## Pb2AsI [R3m], neutral Pb vacancy (6-fold site), 28-atom cell
HSE06 results
density of states within about 0.4 eV of the Fermi level: 0.231 states/eV per atom

## Zr3Ge [P1, no. 1], neutral Zr self-interstitial (Zr_i), supercell of 32 atoms, under zirconium-rich conditions
r2SCAN results
formation energy: 3.27 eV